Calculated properties

Crystal, Space group, Case, Method, Remark, Result
the aqueous cleavage of the Si-O bond of Si(CH2Cl)(CH3)2-OSiH3 (a cluster model of a silylated oxide or low-k film) by water (helped by H3PO4), -, "3 further explicit waters, etchant at 1 mol/L, direct path with no adduct", ωB97M-V/SMD//B3LYP-D4, this method missed its lab check, "electronic energy of the pre-reaction complex with respect to the separated reactants -37.5 kJ mol⁻¹; electronic energy of the transition state relative to the separated reactants (Si-O forms, Si-O breaks and 4 H transfers) 49.4 kJ/mol; E_el(product complex) − E_el(separated reactants) -22.3 kJ mol⁻¹"
tetragonal SrTiO3, I4/mcm, "Os on Ti's site, charge +2, spin 1, about C1 symmetry, nucleus: Ti with 6 O at 1.88 to 2.01 Å, 3.94 Å from the atom with the most spin", hybrid DFT (HSE06), hardly checked against measurements for such a metal; some of the distortion may be the host's own, ⁴⁷Ti hyperfine matrix eigenvalue with the smallest absolute value 0.75 MHz; intermediate-magnitude principal value of the ⁴⁷Ti hyperfine tensor 0.83 MHz; ⁴⁷Ti principal hyperfine coupling constant (largest in magnitude) 0.84 MHz; core-polarization (CP) term of the ⁴⁷Ti contact hyperfine interaction 0.16 MHz
OH on S's site in free-standing monolayer WSSe (Janus 2H), -, -, r2SCAN+rVV10, -, stable charge state at midgap Fermi level 1 e
TiAl, P4/mmm, "free-standing 1.28 nm diameter [100] nanowire, indices of the four-atom cell, 32 atoms per repeat, as Al16Ti16, 300 K, current along the wire", DFT (r2SCAN), "not checked against measurements; magnetic here, unlike the bulk, perhaps spuriously", Sharvin conductance 4.15 G₀; area-normalized ballistic conductance 0.249 ×10¹⁵ S/m²; Sharvin conductance per unit area relative to the bulk value 0.292; (σ/τ)/(σ/τ)_bulk at equal constant τ 0.132; majority-spin fraction of the ballistic conductance 43 %
Ga at the coincidence interface of Cu(111) with N-terminated WC-type TaN(0001), -, "one solute atom per 0.66 nm², matched at 4:3 surface cells, rotated by 30°, TaN strained by -0.6% and -0.6%", DFT (r2SCAN), "not checked against measurements; an idealized interface, with no sites tried inside the TaN; the fracture surfaces are metastable", "surface segregation energy E_seg^surf relative to substitution in bulk Cu, solute on the Cu fracture surface (negative if bound) -0.48 eV"
amorphous ternary oxide containing indium and zinc in a mole ratio of 1 to 1, -, interstitial H (charge +1), DFT (r2SCAN), not checked against measurements; a learned potential made the glass; with the core hole its sign may differ; some sites aren't minima in HSE06; some sites include a lasting rearrangement of the glass, "spread (1σ) of the initial-state O 1s BE shift among 28 sites, each the average over O within 4 Å of the defect not in hydroxyls, relative to the same atoms in the defect-free structure 0.06 eV"
amorphous HfO2 with 6.7 OH per nm², -, "band of the symmetric C-H stretch of CH3 bonded to Si (3 modes per cell) at the reacting site after the step O-H* + SiMe3(NMe2) → O-SiMe3* + HNMe2, 1.2 nm² cell", r2SCAN+rVV10, "not checked against measurements; one small patch, and a learned potential made the glass; the product may have lower forms", IR intensity per cell from the dynamic dipole normal to the surface 3.2 km/mol
bare β-Si3N4(10-10), -, "Ga atom (in a molecule with no bond to the surface; bonded to 2 C) of intact adsorbed GaMe3, coverage 0.76 per nm²", PBEsol ΔSCF on r2SCAN+rVV10 geometries, "its lab check passed, but had no case like this; partly dissociated, with a bond stretched by over 18%; its calibration, in a metal, may not carry over; at best metastable, as a reacted form is lower; less sure, as electrons probably drifted into a level that the hole pulls down; a charge-transfer final state, so the main line may lie higher", "Ga 2p3/2 BE (vs. E_vac of the adsorbate-free surface, one-point calibration to experiment) 1125.22 eV"